Formula	System	Functional	Result
the second intermediate in the aqueous cleavage of the B-O bond of B(OH)F-OSi(OH)3 (a cluster model of borosilicate glass) by water (helped by NH3)	3 further explicit waters, etchant at 1 mol/L, associative path; at this point: adduct	B3LYP-D4/C-PCM	B-O distance (bond to the leaving group) 1.453 Å
second transition state in the aqueous cleavage of the B-O bond of B(OH)2-OSi(OH)3 (a cluster model of borosilicate glass) by HF	no further explicit waters, etchant at 1 mol/L, associative path; at this point: H transfer	B3LYP-D4/C-PCM	B-O distance (bond to the leaving group) 1.510 Å; magnitude of the imaginary frequency 32 cm-1
product complex of the gas-phase ligand exchange Co(acac)2 + BCl3 → Co(acac)Cl + BCl2OC(CH3)(CHC(CH3)(O))	quartet; acac: acetylacetonate	ωB97X-D3(BJ)	B-O distance (bond that the reaction forms) 1.47 Å; B-O Mayer bond order (bond that the reaction forms) 1.96